DFT results

At the r2SCAN+U level, VBaLiF<sub>6</sub> (C2) shows a hole mass (at 17° from [10−1]) of 42 m_e.